DFT results

r²SCAN+rVV10//rev-vdW-DF2 gives CH2CCHCH adsorbed on Si-terminated PtSi(011) (axes b < a < c) (remark: the same calculation in rev-vdW-DF2 missed its lab check) a formation energy w.r.t. CH4(g) + H2(g) of 4.15 eV.

optB88-vdW//rev-vdW-DF2 gives incoming O atom adsorbed on Mo(110) with 2.9 (CH3)3CN per nm² already on the surface (in-plane cell area 1.75 nm²) (remark: the same calculation in rev-vdW-DF2 missed its lab check on clean surfaces) a formation energy w.r.t. H2O(g) + H2(g) of -2.02 eV.

optB88-vdW//rev-vdW-DF2 gives CH3C(C)CC(CH)CH2 adsorbed on Ru(10-15) (remark: the same calculation in rev-vdW-DF2 missed its lab check) a formation energy w.r.t. CH4(g) + H2(g) of 6.02 eV.

HISS gives amorphous indium gallium zinc oxide (In:Ga:Zn = 2:1:3 in atomic ratio) with interstitial oxygen (at a site where it rests at charge 0 as a peroxide ion, with O bonded to Zn at 2.01 Å, Zn at 2.01 Å, Zn at 2.05 Å, and O bonded to Zn at 1.92 Å, In at 2.20 Å, Fermi level at the conduction band minimum, against ½O2) (remark: a learned potential made the glass; not checked against measurements, and a related check on crystals missed; one site in one model) a formation energy in charge state 0 of 0.62 eV and a formation energy in charge state -2 of -1.83 eV.

HSE06 gives Cl-doped amorphous In-Ga-O (one Cl_O, In:Ga = 1:5) (O site, d(Ga–O) = 1.83, 1.95, 1.95 Å in the defect-free cell, EF = E_CBM, chemical potentials from ½Cl2 and ½O2) (remark: a learned potential made the glass; not checked against measurements; one site in one model) a formation energy in charge state +1 of 2.16 eV and a formation energy in charge state -1 of 3.16 eV.

HSE06 (relaxed in HSE06) gives an O vacancy holding one H in amorphous In-Ga-Zn oxide (In:Ga:Zn = 3:1:2) (mean over sites, Fermi level at the conduction band minimum, against ½O2 and ½H2) (remark: a learned potential made the glass; not checked against measurements; some of its traps are shallow in r2SCAN, and may ionise in a larger cell) a formation energy in charge state -1 of 4.66 eV.

rev-vdW-DF2 gives surface-bound CCHCHCCHC on silicon-terminated C54-TiSi2(111) (remark: this method missed its lab check; the surface itself rearranges) a formation energy w.r.t. CH4(g) + H2(g) of 7.34 eV.

optB88-vdW//rev-vdW-DF2 predicts that CF3C(O)2CHC(CF3)O on the (111) surface of rhodium (remark: the same calculation in rev-vdW-DF2 missed its lab check) has an energy of formation from H2O(g), CH4(g), HF(g) and H2(g) of 8.93 eV.